CCHC* → CHC* + C* on N-precovered Rh(111) (6.0 N/nm²), 1.01 nm² cell | rev-vdW-DF2 (remark: not checked against measurements; the layer has a lower arrangement that the search missed) | reaction energy (each species adsorbed separately) 0.75 eV